DFT results

Calculations on a Pd3In2As(100) slab (#36) (11.6 Å slab) with DFT (PBEsol) (remark: doubtful: the cells may differ in a second way, such as a distortion that only some of them made, so their differences needn't come from the stated change) yield an electronic DOS in a window of about ±0.2 eV centered on the Fermi energy of 0.537 states/eV per atom. Calculations on the (11-20) surface of AgCu3Al3 (R3m) (5.5 Å film) with DFT-LDA (remark: doubtful: the cells may differ in a second way, such as a distortion that only some of them made, so their differences needn't come from the stated change) yield an electronic DOS in a window of about ±0.2 eV centered on the Fermi energy of 0.375 states/eV per atom. With hybrid DFT (HSE06), we obtain for PtZn3 (#139) an electronic DOS in a window of about ±0.2 eV centered on the Fermi energy of 0.187 states/eV per atom and a ⟨v_F⟩ of 11.61 10⁵ m/s. With hybrid DFT (HSE06), we obtain for a slab model of the (100) surface of TiAu (thickness ≈ 14 Å, Cu substituted for the outermost Au) an electronic DOS in a window of about ±0.2 eV centered on the Fermi energy of 0.455 states/eV per atom, a spin polarisation near the Fermi level of 5.57 % and a largest single-site spin moment (m_max) of 1.340 μ_B. With DFT (r2SCAN), we obtain for a TiTa2WN4(11-20) slab (#156) (5.8 Å slab) an electronic DOS in a window of about ±0.2 eV centered on the Fermi energy of 0.620 states/eV per atom. With DFT (PBEsol), we obtain for an Au3Ag2In(11-20) slab (#187) (4.4 Å slab) (remark: doubtful) an electronic DOS in a window of about ±0.2 eV centered on the Fermi energy of 0.392 states/eV per atom. Calculations on the (110) surface of PtPd5Ag4 (P4/mmm) (3.9 Å film) with DFT (r2SCAN) (remark: doubtful) yield an electronic DOS in a window of about ±0.2 eV centered on the Fermi energy of 1.078 states/eV per atom. Calculations on a La3Au2Ag3(10-10) slab (#189) (19.3 Å slab) with DFT (r2SCAN) (remark: doubtful) yield an electronic DOS in a window of about ±0.2 eV centered on the Fermi energy of 0.745 states/eV per atom. With TASK, we obtain for Ca3PdAl3Ge2 (#189) (remark: doubtful) an electronic DOS in a window of about ±0.2 eV centered on the Fermi energy of 0.387 states/eV per atom. With HSE12s, we obtain for HfPd2Ag (#123) an electronic DOS in a window of about ±0.2 eV centered on the Fermi energy of 0.260 states/eV per atom and a ⟨v_F⟩ of 8.279 10⁵ m/s. With r2SCAN+SOC, we obtain for a Ta2W(001) slab (#63) (9.2 Å slab) an electronic DOS in a window of about ±0.2 eV centered on the Fermi energy of 0.904 states/eV per atom. Calculations on a BaPd2InAl(100) slab (#129) (4.6 Å slab) with hybrid DFT (HSE06) (remark: doubtful) yield an electronic DOS in a window of about ±0.2 eV centered on the Fermi energy of 0.454 states/eV per atom. Calculations on a TiV3(001) slab (#129) (12.5 Å slab) with vdW-DF-C09 yield an electronic DOS in a window of about ±0.2 eV centered on the Fermi energy of 1.589 states/eV per atom. With DFT (PBEsol), we obtain for a Sr2Ca2Mg(100) slab (#139) (4.2 Å slab) (remark: doubtful) an electronic DOS in a window of about ±0.2 eV centered on the Fermi energy of 1.530 states/eV per atom. Calculations on MgTa4Rh5 (#123) with DFT (PBEsol) yield an electronic DOS in a window of about ±0.2 eV centered on the Fermi energy of 0.791 states/eV per atom, a polycrystalline shear modulus in the Voigt-Reuss-Hill approximation of 75.77 GPa, a VRH Young's modulus of 202.7 GPa, an elastic stiffness coefficient c11 of 309.4 GPa, an elastic stiffness coefficient c12 of 140.3 GPa and an elastic stiffness coefficient c13 of 171.6 GPa. With WC, we obtain for the (0001) surface of RhPd2In6 (P-3m1) (10.8 Å film) (remark: doubtful) an electronic DOS in a window of about ±0.2 eV centered on the Fermi energy of 0.494 states/eV per atom. Calculations on a SrCo2Ga2(100) slab (#139) (8.3 Å slab) with DFT (r2SCAN) (remark: doubtful) yield an electronic DOS in a window of about ±0.2 eV centered on the Fermi energy of 0.469 states/eV per atom and a spin polarisation near the Fermi level of -19.19 %. With vdW-DF-C09, we obtain for Mg5Y (#155) an electronic DOS in a window of about ±0.2 eV centered on the Fermi energy of 0.658 states/eV per atom. With DFT (PBEsol), we obtain for a WRh2(101) slab (#141) (7.6 Å slab) an electronic DOS in a window of about ±0.2 eV centered on the Fermi energy of 0.987 states/eV per atom. With DFT (r2SCAN), we obtain for a slab model of the (11-20) surface of potassium hexafluoroplatinate(V) (thickness ≈ 7 Å, Cl substituted for the outermost F) (remark: doubtful: the average over energy may be far from the value at the Fermi level itself, and can even change the other way) an electronic DOS in a window of about ±0.2 eV centered on the Fermi energy of 0.695 states/eV per atom. With vdW-DF3-opt1, we obtain for the (001) surface of ScZrCoSi2 (C2/m) (8.2 Å film) an electronic DOS in a window of about ±0.2 eV centered on the Fermi energy of 0.997 states/eV per atom. Calculations on Sr2PdCuAs2 (#187) with r2SCAN-L yield an electronic DOS in a window of about ±0.2 eV centered on the Fermi energy of 0.248 states/eV per atom. With BEEF-vdW, we obtain for a Hf3CoGa3(001) slab (#12) (12.4 Å slab) an electronic DOS in a window of about ±0.2 eV centered on the Fermi energy of 0.835 states/eV per atom. Calculations on a TaMoO4(100) slab (#65) (6.9 Å slab) with DFT (r2SCAN) yield an electronic DOS in a window of about ±0.2 eV centered on the Fermi energy of 0.610 states/eV per atom. With DFT (r2SCAN), we obtain for a SrSc4Zn5(110) slab (#123) (7.2 Å slab) an electronic DOS in a window of about ±0.2 eV centered on the Fermi energy of 0.820 states/eV per atom. With hybrid DFT (HSE06), we obtain for a NiSbTe(001) slab (#198) (12.5 Å slab) an electronic DOS in a window of about ±0.2 eV centered on the Fermi energy of 0.332 states/eV per atom. Calculations on the (001) surface of FeAl (Imma) (4.1 Å film) with DFT (r2SCAN) yield an electronic DOS in a window of about ±0.2 eV centered on the Fermi energy of 0.564 states/eV per atom, a spin polarisation near the Fermi level of -39.25 % and a largest single-site spin moment (m_max) of 2.751 μ_B. With r2SCAN+rVV10, we obtain for a MgNi2Si2(100) slab (#139) (9.5 Å slab) an electronic DOS in a window of about ±0.2 eV centered on the Fermi energy of 0.412 states/eV per atom. With DFT-LDA, we obtain for a Rh5Cu(110) slab (#123) (3.8 Å slab) an electronic DOS in a window of about ±0.2 eV centered on the Fermi energy of 2.285 states/eV per atom. Calculations on a Ni3In(100) slab (#139) (5.7 Å slab) with vdW-DF-C09 (remark: doubtful: the average over energy may be far from the value at the Fermi level itself, and can even change the other way) yield an electronic DOS in a window of about ±0.2 eV centered on the Fermi energy of 1.557 states/eV per atom. Calculations on a V3W2Mo3(100) slab (#71) (7.7 Å slab) with hybrid DFT (HSE06) yield an electronic DOS in a window of about ±0.2 eV centered on the Fermi energy of 0.671 states/eV per atom. Calculations on the (311) surface of Mn3Ge (Pm-3m) (5.4 Å film) with DFT (r2SCAN) yield an electronic DOS in a window of about ±0.2 eV centered on the Fermi energy of 0.621 states/eV per atom, a spin polarisation near the Fermi level of -17.80 % and a largest single-site spin moment (m_max) of 4.255 μ_B.